Calculated properties

amorphous InGaZnO4 of low density (4.75 g/cm³), Ga atom (neighbours O at 1.77, 1.82, 1.85 and 1.88 Å; nearest metal In at 3.03 Å), defect-free, quenched sample 7 | LAK ΔSCF on r²SCAN geometries (remark: not checked against measurements; a learned potential made the glass) | core-electron binding energy shift ΔCEBE of Ga 2p from the Ga mean in the defect-free film -0.67 eV